At the r2SCAN+U+rVV10 level, CoAuF6(111) in P-1 (terminated by F (out of CoAuF2) over half a plane of F, half a plane of F, CoAuF (out of CoAuF2) and 2 F) shows a surface energy of 0.41 J/m².
At the r2SCAN+rVV10 level, the (010) surface of HgZn3Se4 in Pmn21 (ending in Zn2Se2 over Se) shows a surface energy of 0.47 J/m².
According to DFT (r2SCAN), MnNi6Ge(201) in P4/mmm (terminated by MnNi6Ge over MnNi6Ge) has a surface energy of 1.91 J/m².
At the r2SCAN+rVV10 level, the (01-1) surface of La(H2PO2)3·H2O in P-1 (ending in H over H, 2 H, P and O) shows a surface energy of 0.18 J/m².